DFT results

Task: estimate the r2SCAN+SOC result for I substituting for S in HfZrCS (P63mc) (1 in 8) (remark: doubtful).
Answer: density of states within about 0.4 eV of the Fermi level 0.252 states/eV per atom

Task: estimate the LAK result for Hf6GaBi2 (P-62m).
Answer: density of states within about 0.4 eV of the Fermi level 0.340 states/eV per atom

Q: What does r²SCAN give for a neutral Ru-site vacancy (VRu) in Au1 Nb6 Ru1 (Pm3̄) (32-atom cell)?
A: The density of states within about 0.4 eV of the Fermi level is 0.927 states/eV per atom.

Q: What does r²SCAN give for a neutral Zn-site vacancy (VZn) in La2 Pd1 Zn1 (P2₁/m) (32-atom cell)?
A: The density of states within about 0.4 eV of the Fermi level is 0.935 states/eV per atom.